Simulation summary

Mg1 Mn4 P2 (space group Cmmm) | r2SCAN | average interband contribution to Im(ε) in the 800–2500 nm range: 27
olivine-type CaMnSiO4 | r2SCAN+U | slope of E_g versus pressure: 10.4 meV/GPa | calculated slope of E_g versus the natural logarithm of volume: -1.13 eV | calculated dE_g^dir/d ln V: -0.99 eV | d(log moment)/d(log volume): 0.05 | bulk modulus B: 108 GPa